crystal & space group & case & theory & remark & result \\
\hline
InRuMg₂ & #194 & In-site Pb (PbIn), 1 of 8 replaced & DFT-HSE06 & - & electronic density of states near the Fermi level (within about 0.4 eV) 0.422 states/eV per atom \\
Sn₃CdSe₄ & #123 & - & HSEsol & - & electronic density of states near the Fermi level (within about 0.4 eV) 0.065 states/eV per atom \\
Mg3Cu2Zn2P4 & P-3m1 & S substituting for P (3-fold site), 1 in 12 & DFT-HSE06 & - & electronic density of states near the Fermi level (within about 0.4 eV) 0.139 states/eV per atom \\
FeRhCo2 & I-4m2 & Mn substituting for Rh, 1 in 8 & DFT-PBEsol & doubtful & electronic density of states near the Fermi level (within about 0.4 eV) 1.403 states/eV per atom; spin polarization around the Fermi energy -6.87 %; total magnetic moment per cell 39.87 Bohr magnetons; largest on-site spin moment 2.687 Bohr magnetons \\
Cu₂Zr₂Si₂AsP & #99 & neutral Cu interstitial (Cuᵢ), 32 atoms per supercell & DFT-PBEsol & - & electronic density of states near the Fermi level (within about 0.4 eV) 0.247 states/eV per atom \\
HfPtPd2 & P4/mmm & Cu substituting for Pd, 6.25% Cu & DFT-r2SCAN & - & electronic density of states near the Fermi level (within about 0.4 eV) 0.506 states/eV per atom \\
W2V2S7Se & P3m1 & neutral V vacancy (next to 6 S), 36-atom cell & DFT-PBEsol & - & electronic density of states near the Fermi level (within about 0.4 eV) 0.263 states/eV per atom; largest on-site spin moment 0.889 Bohr magnetons \\
Ca2AuNi3Ge4 & P-4m2 & neutral Ge-on-Ni antisite (4-fold site), 30-atom cell & r²SCAN+rVV10 & - & electronic density of states near the Fermi level (within about 0.4 eV) 0.414 states/eV per atom \\
GaCuLa & #157 & neutral Ga vacancy (VGa), 27 atoms per supercell & DFT-r2SCAN & - & electronic density of states near the Fermi level (within about 0.4 eV) 0.621 states/eV per atom \\
TlRuTeO₆ & #149 & - & DFT-PBEsol & - & electronic density of states near the Fermi level (within about 0.4 eV) 0.427 states/eV per atom; spin polarization around the Fermi energy -19.40 %; largest on-site spin moment 0.854 Bohr magnetons \\
Pd₆YCa & #187 & neutral Ca antisite on the Pd site (CaPd) (site 2 of 2), 24 atoms per supercell & SCAN+rVV10 & - & electronic density of states near the Fermi level (within about 0.4 eV) 0.373 states/eV per atom \\
GaRuSc & #189 & neutral Ru antisite on the Ga site (RuGa) (next to 3 Ru and 6 Sc), 27 atoms per supercell & DFT-r2SCAN & - & electronic density of states near the Fermi level (within about 0.4 eV) 0.538 states/eV per atom \\
In₃Rh₂La₃ & #2 & neutral La vacancy (VLa) (14-fold site), 32 atoms per supercell & DFT-r2SCAN & - & electronic density of states near the Fermi level (within about 0.4 eV) 0.550 states/eV per atom \\
Ir₆NbTi₅ & #71 & - & r²SCAN+SOC & - & electronic density of states near the Fermi level (within about 0.4 eV) 0.567 states/eV per atom \\
Zr₃HfSe₆Te₂ & #156 & Se-site P (PSe) (site 2 of 6), 1 of 18 replaced & r²SCAN+D3(BJ) & - & electronic density of states near the Fermi level (within about 0.4 eV) 0.140 states/eV per atom \\
Co₃ZrB₂ & #166 & - & OFR2 & - & electronic density of states near the Fermi level (within about 0.4 eV) 0.547 states/eV per atom \\